Computed values

cubic Y2O3 [Ia-3], F on O's site next to Si on Y's site, charge 0, on the Y site with 6 O at 2.25 to 2.33 Å; r2SCAN (remark: such values missed their lab check, which had only other elements); initial-state Y 3d binding-energy shift from the perfect crystal (one atom 4.4 Å from the defect's centre): 0.23 eV